First-principles data

gaseous GeF2Cl⁺, singlet, cation of: chlorodifluorogermyl radical; ωB97X-D3(BJ); centre-to-ligand Ge–F distance 1.660 Å; r(Ge-Cl) 2.014 Å; ∠Cl–Ge–F 123 deg; angle F-Ge-F 114 deg
the intermediate in the aqueous cleavage of the Ge-F bond of [GeF4-F]⁻ by OH⁻, 3 further explicit waters, etchant at 1 mol/L, associative path; at this point: adduct; B3LYP-D4/C-PCM (remark: continuum solvation is poor at so high a charge); Ge–F distance to the leaving group 1.863 Å; Ge–O bond distance (new bond) 1.858 Å; angle between the newly formed bond and the leaving-group bond 91 deg